Simulation summary

InAuNiSc (space group F-43m); r2SCAN; wavelength (dip in reflectance): 460 nm; reflectance (dip in reflectance): 39 %
ScCo2P2 (space group P4/nmm); r2SCAN; wavelength (dip in reflectance): 630 nm; reflectance (dip in reflectance): 45 %
Sn2Zr6P (space group P-62m); r2SCAN; wavelength (dip in reflectance): 450 nm; reflectance (dip in reflectance): 42 %
CuCaP (space group I4_1md); r2SCAN; wavelength (dip in reflectance): 480 nm; reflectance (dip in reflectance): 35 %
La3PS2 (space group Immm); r²SCAN+rVV10; wavelength (dip in reflectance): 640 nm; reflectance (dip in reflectance): 6 %
Sr2GeSi2 (space group C2/m); r2SCAN; wavelength (dip in reflectance): 620 nm; reflectance (dip in reflectance): 40 %
CaNi6Zn6 (space group Immm); r2SCAN; wavelength (dip in reflectance): 420 nm; reflectance (dip in reflectance): 48 %
neodymium antimonide (space group P4/mmm); r²SCAN+rVV10; wavelength (dip in reflectance): 570 nm; reflectance (dip in reflectance): 47 %
IrCaGe (space group P2_1/c); r2SCAN; wavelength (dip in reflectance): 520 nm; reflectance (dip in reflectance): 42 %
L21 InCu2Er; r2SCAN; wavelength (dip in reflectance): 440 nm; reflectance (dip in reflectance): 40 %
GaIr4Ta3 (space group Pmmm); r2SCAN; wavelength (dip in reflectance): 720 nm; reflectance (dip in reflectance): 44 %
Al2Ga (space group Pnma); r2SCAN; wavelength (dip in reflectance): 740 nm; reflectance (dip in reflectance): 88 %